Computed values

1. Sr3Cu2Si2 [C2/m, no. 12]: r²SCAN CIE 1976 lightness 76, CIELAB a* -4, b* 4, chroma in the CIE L*a*b* colour space 6
2. Ta4NbW4 [I4/mmm, no. 139]: r²SCAN CIE 1976 lightness 78, CIELAB a* 1, b* 2, chroma in the CIE L*a*b* colour space 2
3. Sc3Pd2Ga [P4/mmm]: r²SCAN CIE 1976 lightness 74, CIELAB a* 0.00, b* 12, chroma in the CIE L*a*b* colour space 12
4. Sc4SbS2 [Cmcm]: r²SCAN CIE 1976 lightness 72, CIELAB a* 0.00, b* 12, chroma in the CIE L*a*b* colour space 12
5. Ti4Ru3Zn [Pmmm, no. 47]: r²SCAN CIE 1976 lightness 79, CIELAB a* 2, b* -1, chroma in the CIE L*a*b* colour space 2
6. CaCo2Ga [P63/mmc]: r²SCAN CIE 1976 lightness 74, CIELAB a* 2, b* -1, chroma in the CIE L*a*b* colour space 3
7. Sr2Zn2GeSi [P-6m2, no. 187]: r²SCAN CIE 1976 lightness 77, CIELAB a* -4, b* 12, chroma in the CIE L*a*b* colour space 13
8. Sc4AuC3 [P63/mmc, no. 194]: r²SCAN CIE 1976 lightness 83, CIELAB a* -3, b* 10, chroma in the CIE L*a*b* colour space 10
9. ordered La2Mg0.5Zn2.5 [P4/mmm, no. 123]: r²SCAN CIE 1976 lightness 86, CIELAB a* -1, b* 2, chroma in the CIE L*a*b* colour space 2
10. Sr2CaAl2Ge2 [Immm, no. 71]: r²SCAN CIE 1976 lightness 73, CIELAB a* -1, b* -1, chroma in the CIE L*a*b* colour space 1
11. MgAuGa [F-43m]: r²SCAN CIE 1976 lightness 93, CIELAB a* -6, b* 17, chroma in the CIE L*a*b* colour space 18
12. BaPd5Si3 [Cmcm, no. 63]: r²SCAN CIE 1976 lightness 78, CIELAB a* -1, b* 7, chroma in the CIE L*a*b* colour space 7
13. MgRh2Ga3 [Cmmm]: r²SCAN CIE 1976 lightness 74, CIELAB a* 6, b* 22, chroma in the CIE L*a*b* colour space 22
14. Sr2MgGa3Sn4 [P-4m2, no. 115]: r²SCAN CIE 1976 lightness 82, CIELAB a* -2, b* 0.00, chroma in the CIE L*a*b* colour space 2
15. Nb2VGa2 [P4/mbm]: r²SCAN CIE 1976 lightness 76, CIELAB a* 0.00, b* 0.00, chroma in the CIE L*a*b* colour space 0.00
16. LaMg5Ag2 [Immm, no. 71]: r²SCAN CIE 1976 lightness 86, CIELAB a* 4, b* 8, chroma in the CIE L*a*b* colour space 9
17. Y2Ag4Zn3 [Fmmm, no. 69]: r²SCAN CIE 1976 lightness 78, CIELAB a* 5, b* -1, chroma in the CIE L*a*b* colour space 5
18. Y2ZrZn [P4/mmm, no. 123]: r²SCAN CIE 1976 lightness 76, CIELAB a* 0.00, b* 0.00, chroma in the CIE L*a*b* colour space 1
19. ZrNi4Ga2Al [R-3m, no. 166]: r²SCAN CIE 1976 lightness 78, CIELAB a* -4, b* 10, chroma in the CIE L*a*b* colour space 11
20. HfNb2 [I4/mmm, no. 139]: r²SCAN CIE 1976 lightness 79, CIELAB a* 3, b* 2, chroma in the CIE L*a*b* colour space 4
21. YMgAlGe2 [P3m1]: r²SCAN CIE 1976 lightness 73, CIELAB a* 2, b* -7, chroma in the CIE L*a*b* colour space 7
22. Ba2Pt6InGe [C2/m, no. 12]: r²SCAN CIE 1976 lightness 77, CIELAB a* 2, b* -2, chroma in the CIE L*a*b* colour space 2
23. CaPt3 [R-3m, no. 166]: r²SCAN CIE 1976 lightness 84, CIELAB a* -2, b* 6, chroma in the CIE L*a*b* colour space 6
24. Mn4GaGeC2 [P-6m2, no. 187]: r²SCAN CIE 1976 lightness 78, CIELAB a* -2, b* 5, chroma in the CIE L*a*b* colour space 6